DFT results

Calculations on a gain peak (mostly the symmetric Si-H stretch of SiH2 bonded to two Si) in the infrared difference spectrum (after less before, reacting groups only, field normal to the surface, 20 cm-1 line width) of the step SiH2(g) → SiH2* (at the two atoms of one dimer (bare Si and bare Si)) on adsorbate-free Si(001)-(2x1) (2.4 nm² cell) with r2SCAN+rVV10 (remark: the product may have lower forms) yield a harmonic frequency of 2198 cm-1.